According to DFT-PBEsol, rhombohedral ScY2Ga2N5 [No. 160] has a C33 of 274.9 GPa, a C44 of 3.42 GPa and a Poisson's ratio from the Hill-averaged bulk and shear moduli of 0.419.
At the OFR2 level, orthorhombic ZrNb2WP4 [No. 25] shows an average volume per atom of 16.0 A^3/atom.
At the hybrid DFT (HSE06) level, monoclinic ordered CsSn0.5Ge0.5FBr2 [No. 6] shows a mean nearest-neighbor distance dNN(Sn) of 2.048 Å and a mean nearest-neighbor distance dNN(Ge) of 1.823 Å.
At the DFT-PBEsol level, monoclinic ordered Ga0.5In0.5As0.5P0.25Sb0.25 [No. 3] shows a formation energy of -0.18 eV per atom.
According to AM05, cubic Li3Sb [No. 225] has a lowest Γ-point phonon frequency excluding acoustic modes (imaginary reported as negative) of 189.5 cm^-1.
At the DFT (LDA) level, Ca2AuP [Fm-3m] shows a Poisson's ratio from the Hill-averaged bulk and shear moduli of 0.263, a longitudinal wave speed cL in a polycrystal of 4.430 km/s, a transverse wave speed cT in a polycrystalline solid of 2.512 km/s and a Debye temperature derived from elastic moduli of 300.8 K.
At the DFT (LDA) level, monoclinic Cd6Te5Se [No. 8] (remark: doubtful: it includes the strain energy of another functional's geometry) shows an alloy formation enthalpy from the R3m parent compounds CdSe and CdTe of 7.720 meV per atom.
At the hybrid DFT (HSE06) level, monoclinic Hf3N4 [No. 12] shows a calculated electronic band gap of 1.89 eV. In the lab, Hf3N4 (cubic (c-Hf3N4), I-43d) shows a band gap of 1.8 eV.
At the PET-OMat-S (machine-learned potential) level, cubic BAs [F-43m] (+1.6% uniaxial strain along [110], other dimensions held) shows a lowest Γ-point phonon frequency excluding acoustic modes (imaginary reported as negative) of 667.5 cm^-1.
According to PET-OMAD-S+D3(BJ) (machine-learned potential), monoclinic HgInSbS [No. 8] has an average volume per atom of 29.1 A^3/atom.
According to r²SCAN+SOC, tetragonal BaCuGaGe2 [No. 119] has a density of electronic states g(E) within roughly 0.2 eV on either side of the Fermi level of 0.230 states/eV per atom.
According to DFT-PBEsol, Y2ScAg3 [P4/mmm] has an average volume per atom of 21.7 A^3/atom.